Computed values

With PET-OMat-S (machine-learned potential), we obtain for Ag4 Cu1 In3 (P2/m) a bulk modulus B0 of 65 GPa.

Calculations on V2WFe2 (R-3m) with MACE-MPA-0 (machine-learned potential) yield a cell volume per atom of 13.0 Å^3/atom.

Calculations on Al6 Co1 Ga2 (P-62m) with MGGAC yield a DOS near EF (about ±0.2 eV) of 0.289 states/eV per atom.

With PBEsol, we obtain for Bi1 Cu1 Sn1 (P-43m) a softest optical mode frequency at q = 0 (negative if unstable) of 29.50 1/cm.